{"compound": "YCu2P2", "space_group": "P-3m1", "method": "HSE06", "calculated band gap [eV]": 0.00}
{"compound": "AlB2N3", "space_group": "P3m1", "system": "at 5 GPa", "method": "MN12-SX", "calculated band gap [eV]": 4.61}
{"compound": "BeZn₃O₄", "space_group": "I4̄2m", "method": "HSE06", "calculated band gap [eV]": 3.36}
{"compound": "CuAuV₂O₆", "space_group": "R3", "method": "DD-RSH-CAM", "calculated band gap [eV]": 2.43}